First-principles data

1. CaCdZn₂S₄ in Amm2, orthorhombic, -1.5% uniaxial strain along [100]: r2SCAN meta-GGA energy relative to the unstrained structure 1.053 meV atom⁻¹, axial stress under uniaxial loading (tensile positive) -0.968 GPa